At the transition-state theory on rev-vdW-DF2//r2SCAN+rVV10 (no better than guessing on published processes) level, the initial uptake of MoOCl4 after the inhibitor aniline (100 Pa; a full layer wherever it stays) on bare TiN(100) versus amorphous Al2O3 with 7.2 OH per nm² (precursor at 10 Pa) (remark: this method missed its lab check on sticking probabilities; first steps on ideal surfaces, not a film's selectivity; one patch of a glass that a learned potential made; the limits are for a further step that takes 1 s or no time; the slab has a lower form; this approach missed its lab check on selectivity; uptake on TiN(100) is rough) shows a lower limit of the base-10 logarithm of the rate of uptake on TiN(100) relative to that on Al2O3 at 250 °C of -14.0 and an upper-bound log10 uptake-rate ratio TiN(100)/Al2O3 at 250 °C of -7.4.